Task: estimate the HLE16 result for Pb4CaTe5 in I4/mmm, tetragonal.
Answer: orientationally averaged electronic relative permittivity εr,∞ 13.75 and direction-averaged n(0) 3.708

Task: estimate the r2SCAN result for InGa3AsSb3 in P3m1.
Answer: ρ 5.496 g cm⁻³, mean nearest-neighbour distance 2.612 Å, cell parameter a 4.317 Å, lattice parameter c 14.30 Å and average distance from the As site to its 4 nearest neighbors 2.567 Å